DFT results

When a surface Si atom (bonded to 4 Si; 2.1 Å below the adsorbate-free surface's top heavy atom; one of 2 alike) beside reacted HF (split into F (on Si) and H (on Si)) on clean Si(111)-(2×2) adatom–rest-atom surface (surface coverage 0.65 nm⁻²) is calculated with HSE06 ΔSCF on r²SCAN+rVV10 geometries (remark: the real surface's full reconstruction is left out; other products may be lower), the Si 2p3/2 core ionization energy (relative to the vacuum level of the surface with no adsorbate, calibrated using one experimental peak) is 103.93 eV and the Si 2p3/2 binding energy shift relative to the substrate peak is -0.18 eV.

When a surface Si atom (bonded to 4 O, and to N of the adsorbate; 1.4 Å below the adsorbate-free surface's top heavy atom) beside intact adsorbed ZrCp(NMe2)3 on dried amorphous SiO2 substrate with exposed, strained silicon sites and 1.4 × 10¹⁴ free OH groups per cm² (surface coverage 0.69 nm⁻²) is calculated with PBEsol ΔSCF on r²SCAN+rVV10 geometries (remark: its lab check passed, but had no case like this; one small patch, and a learned potential made the glass; the surface is metastable, as it has a lower form; partly dissociated, with a bond stretched by over 18%; at best metastable, as a reacted form is lower), the Si 2p3/2 core ionization energy (relative to the vacuum level of the surface with no adsorbate, calibrated using one experimental peak) is 108.69 eV and the Si 2p3/2 binding energy shift relative to the substrate peak is 0.12 eV.

We ran r²SCAN ΔSCF on r²SCAN+rVV10 geometries on a Si atom (in C4H12N2Si; bonded to 2 N, and to 2 Ir of the surface) of reacted SiH2(NMe2)2 (split into C4H12N2Si (on Ir) and 2 × H (on Ir)) on uncovered (111) face of iridium (surface coverage 0.98 nm⁻²) (remark: its lab check passed, but had no case like this; other products may be lower) and found that its BE(Si 2p3/2) relative to the Fermi edge with single-line experimental calibration is 99.94 eV.

When a surface Si atom (bonded to 4 Ni and Si, and to N of the adsorbate; 0.1 Å above the adsorbate-free surface's top heavy atom; one of 2 alike) beside reacted Ta(NMe2)5 (split into C8H24N4Ta (on Ni and Si) and C2H6N (on Ni and Si)) on bare NiSi(010), in the setting Pnma, whose b is the shortest axis (coverage 0.44 per nm²) is calculated with r²SCAN ΔSCF on r²SCAN+rVV10 geometries (remark: its lab check passed, but had no case like this; the thin slab distorts; the surface is metastable, as it has a lower form; other products may be lower), the BE(Si 2p3/2) relative to the Fermi edge with single-line experimental calibration is 99.88 eV, the Si 2p3/2 binding energy shift relative to the substrate peak is 0.31 eV, the Si 2p3/2 XPS shift due to initial-state effects, measured from the substrate's own peak is 0.28 eV and the Si 2p3/2 XPS shift due to final-state effects, measured from the substrate's own peak is 0.03 eV.

When a surface Si atom (bonded to 3 Co and 2 Si, and to Cl of the adsorbate; level with the adsorbate-free surface's top heavy atom) beside reacted SnCl4 (split into Cl2Sn (on Co and Si) and 2 × Cl (on Co and Si)) on adsorbate-free CoSi2(111) cut to expose an intact Si-Co-Si sandwich layer (surface coverage 0.91 nm⁻²) is calculated with r²SCAN ΔSCF on r²SCAN+rVV10 geometries (remark: its lab check passed, but had no case like this; other products may be lower), the BE(Si 2p3/2) relative to the Fermi edge with single-line experimental calibration is 99.68 eV, the Si 2p3/2 binding energy shift relative to the substrate peak is 0.29 eV, the Si 2p3/2 XPS shift due to initial-state effects, measured from the substrate's own peak is 0.34 eV and the Si 2p3/2 XPS shift due to final-state effects, measured from the substrate's own peak is -0.05 eV.

We ran RPBE ΔSCF on r²SCAN+rVV10 geometries on a Si atom (in H3NSi3; bonded to H, N and Si, and to 3 Ta of the surface; one of 2 alike) of reacted trisilylamine (split into H3NSi3 (on Ta) and 6 × H (on Ta)) on uncovered (110) face of tantalum (surface coverage 0.81 nm⁻²) (remark: its lab check passed, but had no case like this; other products may be lower) and found that its BE(Si 2p3/2) relative to the Fermi edge with single-line experimental calibration is 99.75 eV.

When a Si atom (bonded to 4 Cl, and to 2 O of the surface) of intact adsorbed SiCl4 on AlN (10-10) face with all top aluminum sites singly occupied by OH and all top nitrogen sites singly occupied by hydrogen (surface coverage 1.08 nm⁻²) is calculated with r²SCAN ΔSCF on r²SCAN+rVV10 geometries (remark: its lab check passed, but had no case like this; the surface is metastable, as it has a lower form; at best metastable, as a reacted form is lower), the Si 2p3/2 core ionization energy (relative to the vacuum level of the surface with no adsorbate, calibrated using one experimental peak) is 108.05 eV.

We ran r²SCAN ΔSCF on r²SCAN+rVV10 geometries on a Si atom (bonded to 2 H and 2 I) of intact adsorbed SiH2I2 on uncovered (0001) face of cobalt (surface coverage 1.19 nm⁻²) (remark: its lab check passed, but had no case like this; at best metastable, as a reacted form is lower) and found that its BE(Si 2p3/2) relative to the Fermi edge with single-line experimental calibration is 100.69 eV.

When a surface Si atom (bonded to 4 N; 0.2 Å below the adsorbate-free surface's top heavy atom) beside reacted CF4 (split into CF2 (on N) and 2 × F (on Si)) on bare β-Si3N4(0001) (coverage 0.67 per nm²) is calculated with PBEsol ΔSCF on r²SCAN+rVV10 geometries (remark: its lab check passed, but had no case like this; the surface is metastable, as it has a lower form; other products may be lower), the Si 2p3/2 core ionization energy (relative to the vacuum level of the surface with no adsorbate, calibrated using one experimental peak) is 107.83 eV and the Si 2p3/2 binding energy shift relative to the substrate peak is 1.11 eV.

When a Si atom (in Cl3Si; bonded to 3 Cl, and to C of the surface) of reacted SiCl4 (split into Cl3Si (on C and Si) and Cl (on Si)) on clean 4H-SiC(11-20) surface (surface coverage 0.93 nm⁻²) is calculated with PBEsol ΔSCF on r²SCAN+rVV10 geometries (remark: its lab check passed, but had no case like this; other products may be lower; less sure, as electrons probably drifted into a level that the hole pulls down), the Si 2p3/2 core ionization energy (relative to the vacuum level of the surface with no adsorbate, calibrated using one experimental peak) is 108.44 eV and the Si 2p3/2 binding energy shift relative to the substrate peak is 2.87 eV.

When a Si atom (bonded to 3 C and Cl) of intact adsorbed SiMe3Cl on fluorinated wurtzite ZnO(10-10) slab, 11.9 F per nm² (surface coverage 0.75 nm⁻²) is calculated with PBEsol ΔSCF on r²SCAN+rVV10 geometries (remark: its lab check passed, but had no case like this; the surface is metastable, as it has a lower form; at best metastable, as a reacted form is lower; a bond of the surface opens), the Si 2p3/2 core ionization energy (relative to the vacuum level of the surface with no adsorbate, calibrated using one experimental peak) is 107.65 eV.

When a Si atom (in C3H9Si; bonded to 3 C, and to O of the surface) of reacted SiMe3Cl (split into C3H9Si (on O) and Cl (on Al)) on bare α-Al2O3(1-102) (coverage 0.82 per nm²) is calculated with HSE06 ΔSCF on r²SCAN+rVV10 geometries (remark: its lab check passed, but had no case like this; other products may be lower), the Si 2p3/2 core ionization energy (relative to the vacuum level of the surface with no adsorbate, calibrated using one experimental peak) is 106.44 eV.

When a Si atom (in SiH; bonded to H, and to 3 Pd of the surface) of reacted SiH4 (split into SiH (on Pd) and 3 × H (on Pd)) on uncovered (111) face of palladium (surface coverage 0.95 nm⁻²) is calculated with RPBE ΔSCF on r²SCAN+rVV10 geometries (remark: its lab check passed, but had no case like this; other products may be lower), the BE(Si 2p3/2) relative to the Fermi edge with single-line experimental calibration is 99.51 eV.

We ran r²SCAN ΔSCF on r²SCAN+rVV10 geometries on a Si atom (in H2ISi; bonded to 2 H and I, and to F of the surface) of reacted SiH2I2 (split into FH2ISi (with F from the slab, with no bond to the surface) and I (on Ti)) on fluorinated anatase TiO2(101), with 5.2 terminal F and 5.2 bridging F per nm² (coverage 0.86 per nm²) (remark: its lab check passed, but had no case like this; other products may be lower) and found that its Si 2p3/2 core ionization energy (relative to the vacuum level of the surface with no adsorbate, calibrated using one experimental peak) is 108.09 eV.

We ran PBEsol ΔSCF on r²SCAN+rVV10 geometries on a Si atom (in C2H6Si; bonded to 2 C, and to 3 Ta of the surface) of reacted SiMe3Cl (split into C2H6Si (on Ta), CH3 (on Ta) and Cl (on Ta)) on bare θ-TaN(0001), ending in Ta (coverage 1.12 per nm²) (remark: its lab check passed, but had no case like this; the surface is metastable, as it has a lower form; other products may be lower) and found that its BE(Si 2p3/2) relative to the Fermi edge with single-line experimental calibration is 99.49 eV.

We ran PBEsol ΔSCF on r²SCAN+rVV10 geometries on a Si atom (bonded to 4 H, and to 2 Cu of the surface) of intact adsorbed SiH4 on uncovered (100) face of copper (surface coverage 0.99 nm⁻²) (remark: its lab check passed, but had no case like this; at best metastable, as a reacted form is lower) and found that its BE(Si 2p3/2) relative to the Fermi edge with single-line experimental calibration is 100.12 eV.

When a Si atom (bonded to 2 H and 2 I, and to 4 W of the surface) of intact adsorbed SiH2I2 on bare W(110) (coverage 0.88 per nm²) is calculated with RPBE ΔSCF on r²SCAN+rVV10 geometries (remark: its lab check passed, but had no case like this; at best metastable, as a reacted form is lower), the BE(Si 2p3/2) relative to the Fermi edge with single-line experimental calibration is 100.30 eV.

When a Si atom (in Br3Si; bonded to 3 Br, and to Ti of the surface) of reacted SiBr4 (split into Br3Si (on Ti) and Br (on Ti)) on pristine TiN (100) facet (surface coverage 0.86 nm⁻²) is calculated with r²SCAN ΔSCF on r²SCAN+rVV10 geometries (remark: its lab check passed, but had no case like this; other products may be lower), the BE(Si 2p3/2) relative to the Fermi edge with single-line experimental calibration is 101.65 eV.

We ran PBEsol ΔSCF on r²SCAN+rVV10 geometries on a surface Si atom (bonded to Si and 4 Ti, and to Ti of the adsorbate; level with the adsorbate-free surface's top heavy atom; one of 2 alike) beside intact adsorbed TiI4 on bare C54-TiSi2(001) (coverage 0.64 per nm²) (remark: its lab check passed, but had no case like this; the thin slab distorts; the surface is metastable, as it has a lower form; partly dissociated, with a bond stretched by over 18%) and found that its BE(Si 2p3/2) relative to the Fermi edge with single-line experimental calibration is 99.24 eV and its Si 2p3/2 binding energy shift relative to the substrate peak is 0.08 eV.

When a Si atom (in SiH3; bonded to 3 H, and to C of the surface) of reacted SiH4 (split into SiH3 (on C) and H (on C)) on clean diamond C(100)(2×1), symmetric-dimer reconstruction (surface coverage 0.99 nm⁻²) is calculated with r²SCAN ΔSCF on r²SCAN+rVV10 geometries (remark: its lab check passed, but had no case like this; other products may be lower), the Si 2p3/2 core ionization energy (relative to the vacuum level of the surface with no adsorbate, calibrated using one experimental peak) is 105.93 eV.

We ran RPBE ΔSCF on r²SCAN+rVV10 geometries on a Si atom (in C8H21N2Si; bonded to H and 2 N, and to O of the surface) of reacted SiH2(NHtBu)2 (split into C8H21N2Si (on O) and H (on Mo)) on Mo(110) slab with a p(2×1) array of O adatoms in threefold-coordinated hollows (½ monolayer) (surface coverage 0.55 nm⁻²) (remark: its lab check passed, but had no case like this; other products may be lower) and found that its BE(Si 2p3/2) relative to the Fermi edge with single-line experimental calibration is 101.73 eV.